DFT results

## MgAl$_5$, slab cut parallel to the (010) plane, around 7 Å thick, {110} surface in the parent cubic setting
r²SCAN+SOC results
density of states N(E) averaged over approximately E$_F$ ± 0.2 eV: 0.439 states/eV per atom

## CoCuAl2 [P4/mmm], (110) surface, 12.2 Å film
vdW-DF-cx results
density of states N(E) averaged over approximately E$_F$ ± 0.2 eV: 0.495 states/eV per atom
spin polarization near the Fermi level: -12.26 %
largest local magnetic moment (spin contribution): 0.464 μ_B

## Mo [Im-3m], (110) surface, 6.6 Å film
DFT (PBE) results
density of states N(E) averaged over approximately E$_F$ ± 0.2 eV: 1.040 states/eV per atom

## Ta$_2$MoSi$_6$ (001) surface [C222], 13.1 Å thick layer
r²SCAN+rVV10 results
density of states N(E) averaged over approximately E$_F$ ± 0.2 eV: 0.549 states/eV per atom

## RuRhAl$_2$ (110) surface [P4/mmm], 4.2 Å thick layer
DFT (PBEsol) results
density of states N(E) averaged over approximately E$_F$ ± 0.2 eV: 1.015 states/eV per atom

## NaTl-type LiCd [Fd-3m], (111) surface, 3.9 Å film
WC results
density of states N(E) averaged over approximately E$_F$ ± 0.2 eV: 0.523 states/eV per atom

## TaWC (11$\bar{2}$0) surface [P3m1], 6.1 Å thick layer
DFT (PBEsol) results
density of states N(E) averaged over approximately E$_F$ ± 0.2 eV: 0.726 states/eV per atom

## MnP-type PdSn (100) surface, 6.1 Å thick layer
rev-vdW-DF2 results
remark: doubtful
density of states N(E) averaged over approximately E$_F$ ± 0.2 eV: 0.598 states/eV per atom

## Au$_2$InGa$_2$, slab cut parallel to the (0001) plane, slab thickness of about 13 Å, indexed in the ordered cell, Ga atoms nearest the surface replaced with Sn
DFT (r2SCAN) results
density of states N(E) averaged over approximately E$_F$ ± 0.2 eV: 0.527 states/eV per atom

## L12 NbZn$_3$ (111) surface [Pm$\bar{3}$m], 9.1 Å thick layer
PW91 results
density of states N(E) averaged over approximately E$_F$ ± 0.2 eV: 0.690 states/eV per atom

## Ta$_2$PdS$_6$ [C2/m]
WC results
density of states N(E) averaged over approximately E$_F$ ± 0.2 eV: 0.148 states/eV per atom

## Ge3Si2C3 [P3m1], (11-20) surface, 6.6 Å film
PW91 results
remark: doubtful
density of states N(E) averaged over approximately E$_F$ ± 0.2 eV: 0.144 states/eV per atom

## iron ditelluride (FeTe$_2$), slab cut parallel to the (010) plane, t ≈ 9 Å, outermost Te atoms replaced with S
DFT (PBE) results
density of states N(E) averaged over approximately E$_F$ ± 0.2 eV: 0.667 states/eV per atom
spin polarization near the Fermi level: -6.08 %
largest local magnetic moment (spin contribution): 0.288 μ_B

## GaHg (001) surface [P2$_1$3], 8.6 Å thick layer
DFT (PBE) results
remark: doubtful
density of states N(E) averaged over approximately E$_F$ ± 0.2 eV: 0.277 states/eV per atom

## diiron silicide (Fe$_2$Si) [P$\bar{3}$m1], (10$\bar{1}$0) face, 6.7 Å thick layer
DFT (PBEsol) results
density of states N(E) averaged over approximately E$_F$ ± 0.2 eV: 0.839 states/eV per atom
spin polarization near the Fermi level: -21.57 %
largest local magnetic moment (spin contribution): 2.195 μ_B

## indium bismuthide (InBi) [F$\bar{4}$3m], (110) face, 14.5 Å thick layer
DFT (PBE) results
remark: doubtful
density of states N(E) averaged over approximately E$_F$ ± 0.2 eV: 0.054 states/eV per atom

## PtPd$_2$ (001) surface [I4/mmm], 5.9 Å thick layer
PW91 results
density of states N(E) averaged over approximately E$_F$ ± 0.2 eV: 2.238 states/eV per atom

## ZrNbCN (11$\bar{2}$0) surface [R3m], 6.4 Å thick layer
DFT (PBEsol) results
remark: doubtful
density of states N(E) averaged over approximately E$_F$ ± 0.2 eV: 0.429 states/eV per atom

## Fe$_3$Ni$_2$ (0001) surface [R$\bar{3}$m], 4.0 Å thick layer
DFT (r2SCAN) results
density of states N(E) averaged over approximately E$_F$ ± 0.2 eV: 0.918 states/eV per atom
spin polarization near the Fermi level: -76.97 %
largest local magnetic moment (spin contribution): 2.926 μ_B

## PtSeTe [P3m1], (11-20) surface, 9.8 Å film
WC results
remark: doubtful
density of states N(E) averaged over approximately E$_F$ ± 0.2 eV: 0.378 states/eV per atom

## Fe$_2$RhCo (110) surface [Fm$\bar{3}$m], 6.1 Å thick layer
DFT (PBEsol) results
density of states N(E) averaged over approximately E$_F$ ± 0.2 eV: 0.777 states/eV per atom
spin polarization near the Fermi level: -56.79 %
largest local magnetic moment (spin contribution): 2.996 μ_B

## MnFe2 [Fmmm], (001) surface, 11.9 Å film
DFT (PBE) results
density of states N(E) averaged over approximately E$_F$ ± 0.2 eV: 1.174 states/eV per atom
spin polarization near the Fermi level: 33.12 %
largest local magnetic moment (spin contribution): 2.355 μ_B

## HfTiSi2 [P21/m], (010) surface, 7.4 Å film
DFT (PBE) results
density of states N(E) averaged over approximately E$_F$ ± 0.2 eV: 0.598 states/eV per atom

## CoNiGeSi [P21/m], (001) surface, 17.8 Å film
PW91 results
density of states N(E) averaged over approximately E$_F$ ± 0.2 eV: 0.556 states/eV per atom